Calculated properties

1. magnesium metastannate [R32]: r²SCAN+rVV10 (remark: doubtful: it includes the strain energy of another functional's geometry) energy of formation -2.45 eV per atom
2. ordered Hf0.25Ti0.75O2 [P2]: r2SCAN (remark: doubtful: it includes the strain energy of another functional's geometry) energy of formation -3.47 eV per atom
3. WTe3O12 [Pmm2]: LDA energy of formation -1.19 eV per atom
4. 4H-SiC [P63mc]: PET-MAD-S 1.6 (machine-learned potential) (remark: doubtful: it includes the strain energy of another functional's geometry) energy of formation -0.34 eV per atom [experiment: formation enthalpy -66.6 kJ/mol (4H)]
5. Cd2HgZnTe4 [P3m1], P3m1 chemical order, 10% hetero-pairs: LAK (remark: doubtful: it includes the strain energy of another functional's geometry) energy of formation -0.43 eV per atom
6. SbGaSe2Te [R3m]: r²SCAN+rVV10 (remark: doubtful: it includes the strain energy of another functional's geometry) energy of formation -0.29 eV per atom
7. Zr2Ni2ZnGe [Amm2]: MACE-MPA-0 (machine-learned potential) energy of formation -0.47 eV per atom
8. CdMg2Bi2 [P-3m1]: WC (remark: doubtful: it includes the strain energy of another functional's geometry) energy of formation -0.08 eV per atom